Computed values

monoclinic InGaZnO4 (IGZO) [P2/m, no. 10], vacancy-hydrogen pair (V_Ga–H_i), ordered cations, spin moment of 0 μB in the 0 charge state and 1 μB in the -1 charge state, with the 0 state in a metastable geometry by DD-r2SCAN (remark: one charge is never the lowest (negative U); a lower electronic state was found) -> offset ΔQ of the potential energy curve minima for charge states 0 and -1 3.50 amu^½ Å, maximum atomic displacement between charge states 0 and -1 0.24 Å
m-hafnium oxide, niobium-vacancy pair (Nb_Hf–V_O), O site with 4 Hf ligands, mean bond length 2.20 Å, net spin moment 2 μB when the charge is -1 and 1 μB when it is -2 by r2SCAN meta-GGA -> offset ΔQ of the potential energy curve minima for charge states -1 and -2 2.28 amu^½ Å, maximum atomic displacement between charge states -1 and -2 0.15 Å
GaN (gallium nitride), substitutional beryllium on the gallium site (Be_Ga), total magnetic moment 1 μB for q = 0 and 0 μB for q = -1 by r2SCAN meta-GGA (remark: one charge would lose its carrier to a band; this level is far from its measurements) -> offset ΔQ of the potential energy curve minima for charge states 0 and -1 2.33 amu^½ Å, maximum atomic displacement between charge states 0 and -1 0.39 Å
beta-silicon nitride, substitutional lead on the silicon site (Pb_Si), total magnetic moment 0 μB for q = 0 and 1 μB for q = -1 by HISS (remark: one charge is never the lowest (negative U)) -> offset ΔQ of the potential energy curve minima for charge states 0 and -1 1.61 amu^½ Å, maximum atomic displacement between charge states 0 and -1 0.17 Å
4H-silicon carbide [P6_3mc, no. 186], substitutional cobalt on the silicon site (Co_Si), at the h site of Si, total magnetic moment 4 μ_B for q = -1 and 3 μ_B for q = -2 by DD-r2SCAN (remark: the spin is unsure) -> offset ΔQ of the potential energy curve minima for charge states -1 and -2 0.49 amu^½ Å, maximum atomic displacement between charge states -1 and -2 0.04 Å
monoclinic zirconia [P2_1/c, no. 14], substitutional ruthenium on the zirconium site (Ru_Zr), spin-polarized, total moment 1 μB at charge state -3 and 0 μB at charge state -4, not the lowest-energy structure but a metastable one at charge state -4 by HSE06 hybrid DFT (remark: one charge is never the lowest (negative U); it has rearranged away from the named sites) -> offset ΔQ of the potential energy curve minima for charge states -3 and -4 3.60 amu^½ Å, maximum atomic displacement between charge states -3 and -4 0.33 Å
Si (silicon), gold-carbon pair (Au_Si–C_Si), total magnetic moment 1 μB for q = 0 and 2 μB for q = -1 by HISS (remark: the spin is unsure) -> offset ΔQ of the potential energy curve minima for charge states 0 and -1 1.61 amu^½ Å, maximum atomic displacement between charge states 0 and -1 0.10 Å
an O vacancy near the interface of amorphous Al2O3 on amorphous InGaZnO4, 3.1 Å into the amorphous Al2O3 from interface 2, at a site bonded to 3 Al by HSE06 hybrid DFT (remark: one site in one model; one charge is only metastable; not converged with the cell's size; a lower structure may be missing; this method missed its lab check; includes rebonding) -> total mass-weighted displacement, +2/0 19.8 amu^½ Å